DFT results

At the a collision-limit estimate on r2SCAN-D4//PBE0-D3(BJ) level, the gas-phase reaction Ca(thd)2 → Ca(thd) + thd (thd: 2,2,6,6-tetramethyl-3,5-heptanedionato) (remark: not checked against measurements) shows a log10 of an upper bound on the high-pressure rate constant in s⁻¹ (200 °C) of -34.9, a log10 of an upper bound on the high-pressure rate constant in s⁻¹ (300 °C) of -25.0 and a log10 of an upper bound on the high-pressure rate constant in s⁻¹ (400 °C) of -18.0.
At the a collision-limit estimate on CCSD(T)//PBE0-D3(BJ) level, the gas-phase reaction MoBr3 → MoBr2 + Br (remark: not checked against measurements) shows a log10 of an upper bound on the high-pressure rate constant in s⁻¹ (200 °C) of -18.3, a log10 of an upper bound on the high-pressure rate constant in s⁻¹ (300 °C) of -12.1 and a log10 of an upper bound on the high-pressure rate constant in s⁻¹ (400 °C) of -7.8.
According to a collision-limit estimate on ωB97M(2)//PBE0-D3(BJ), the gas-phase reaction InMe2(SiCl3) → InMe2 + SiCl3 (remark: not checked against measurements) has a log10 of an upper bound on the high-pressure rate constant in s⁻¹ (200 °C) of -12.3, a log10 of an upper bound on the high-pressure rate constant in s⁻¹ (300 °C) of -6.9 and a log10 of an upper bound on the high-pressure rate constant in s⁻¹ (400 °C) of -3.1.
At the a collision-limit estimate on r2SCAN-D4//PBE0-D3(BJ) level, the gas-phase reaction BH2(OEt) → BH2 + OEt (remark: not checked against measurements) shows a log10 of an upper bound on the high-pressure rate constant in s⁻¹ (200 °C) of -42.1, a log10 of an upper bound on the high-pressure rate constant in s⁻¹ (300 °C) of -31.4 and a log10 of an upper bound on the high-pressure rate constant in s⁻¹ (400 °C) of -23.9.
At the a collision-limit estimate on ωB97M-V//PBE0-D3(BJ) level, the gas-phase reaction SiCl3I → SiCl2I + Cl (remark: not checked against measurements) shows a log10 of an upper bound on the high-pressure rate constant in s⁻¹ (200 °C) of -31.7, a log10 of an upper bound on the high-pressure rate constant in s⁻¹ (300 °C) of -23.1 and a log10 of an upper bound on the high-pressure rate constant in s⁻¹ (400 °C) of -17.0.
At the a collision-limit estimate on CCSD(T)//PBE0-D3(BJ) level, the gas-phase reaction GaCl2(SMe) → GaCl2 + SMe (remark: not checked against measurements) shows a log10 of an upper bound on the high-pressure rate constant in s⁻¹ (200 °C) of -17.2, a log10 of an upper bound on the high-pressure rate constant in s⁻¹ (300 °C) of -11.0 and a log10 of an upper bound on the high-pressure rate constant in s⁻¹ (400 °C) of -6.6.
According to a collision-limit estimate on ωB97M(2)//PBE0-D3(BJ), the gas-phase reaction SiMe3(O2CH) → SiMe3 + O2CH (remark: not checked against measurements) has a log10 of an upper bound on the high-pressure rate constant in s⁻¹ (200 °C) of -38.9, a log10 of an upper bound on the high-pressure rate constant in s⁻¹ (300 °C) of -28.8 and a log10 of an upper bound on the high-pressure rate constant in s⁻¹ (400 °C) of -21.7.
According to a collision-limit estimate on PBE0-D3(BJ), the gas-phase reaction CF2 → CF + F (remark: not checked against measurements) has a log10 of an upper bound on the high-pressure rate constant in s⁻¹ (200 °C) of -39.3, a log10 of an upper bound on the high-pressure rate constant in s⁻¹ (300 °C) of -29.5 and a log10 of an upper bound on the high-pressure rate constant in s⁻¹ (400 °C) of -22.6.
According to a collision-limit estimate on ωB97M(2)//PBE0-D3(BJ), the gas-phase reaction Ti(NMe2)3(OH) → Ti(NMe2)2(OH) + NMe2 (remark: not checked against measurements) has a log10 of an upper bound on the high-pressure rate constant in s⁻¹ (200 °C) of -16.5, a log10 of an upper bound on the high-pressure rate constant in s⁻¹ (300 °C) of -10.2 and a log10 of an upper bound on the high-pressure rate constant in s⁻¹ (400 °C) of -5.7.
According to a collision-limit estimate on ωB97M(2)//PBE0-D3(BJ), the gas-phase reaction YCp3(AsH3) → YCp3 + AsH3 (remark: not checked against measurements) has a log10 of an upper bound on the high-pressure rate constant in s⁻¹ (200 °C) of 12.8.
At the a collision-limit estimate on ωB97M-V//PBE0-D3(BJ) level, the gas-phase reaction Mo(OMe)4 → Mo(OMe)3 + OMe (remark: not checked against measurements; a ground state's spin is unsure) shows a log10 of an upper bound on the high-pressure rate constant in s⁻¹ (200 °C) of -14.0, a log10 of an upper bound on the high-pressure rate constant in s⁻¹ (300 °C) of -8.1 and a log10 of an upper bound on the high-pressure rate constant in s⁻¹ (400 °C) of -3.9.
At the a collision-limit estimate on PBE0-D3(BJ) level, the gas-phase reaction [Y(iPr)3]2 → 2 Y(iPr)3 (remark: not checked against measurements) shows a log10 of an upper bound on the high-pressure rate constant in s⁻¹ (200 °C) of -0.9, a log10 of an upper bound on the high-pressure rate constant in s⁻¹ (300 °C) of 2.8 and a log10 of an upper bound on the high-pressure rate constant in s⁻¹ (400 °C) of 5.4.